First-principles data

10 µm of 4H-GaN, doped to 1e16 cm⁻³ by VASP (PBE) → breakdown voltage (BV) 1220 V, tunneling current density at breakdown (log10) 0.169 A/cm², electric field F at αe = 10⁴ cm⁻¹ 2.71 MV/cm, impact ionization (II) threshold for holes 2.98 eV
20-µm-thick diamond-cubic carbon drift layer doped at 5×10¹⁵ cm⁻³ by Quantum ESPRESSO (PBE) → breakdown voltage (BV) 2270 V, electron drift velocity vd at breakdown 1.70 10⁷ cm/s, impact ionization (II) threshold for holes 6.30 eV
1.55-µm-thick Al3GaSb4 layer doped at 1 × 10¹⁵ cm⁻³ by VASP (PBE) → breakdown voltage (BV) 32.9 V, tunneling current density at breakdown (log10) -10.8 A/cm², Eth for electron-initiated impact ionization 2.31 eV, electron drift velocity vd at breakdown 0.512 10⁷ cm/s
20-µm-thick wurtzite AlGa3N4 drift layer doped at 4×10¹⁵ cm⁻³ by VASP (mBJ) → breakdown voltage (BV) 5860 V, tunneling current density at breakdown (log10) -10.8 A/cm², electric field F at αe = 10⁴ cm⁻¹ 5.10 MV/cm, electron drift velocity vd at breakdown 0.806 10⁷ cm/s, impact ionization (II) threshold for holes 5.23 eV